{"compound": "AlInZr2", "space_group": "I-4m2", "method": "r²SCAN", "D(E) averaged from about 0.4 eV below to about 0.4 eV above E_F [states/eV per atom]": 0.573}
{"compound": "CaCu2In", "space_group": "Pmma", "system": "O_i⁰, cell size N_atoms = 32", "method": "r²SCAN", "D(E) averaged from about 0.4 eV below to about 0.4 eV above E_F [states/eV per atom]": 0.363}